{"compound": "O-covered Pt(111) prepared by dosing 30 L of O2 at 200 K", "method": "the mean of r²SCAN and BEEF-vdW", "remark": "a saddle wasn't confirmed", "adsorption energy of the last O atoms [eV]": -1.08, "mean O adsorption energy [eV]": -1.08}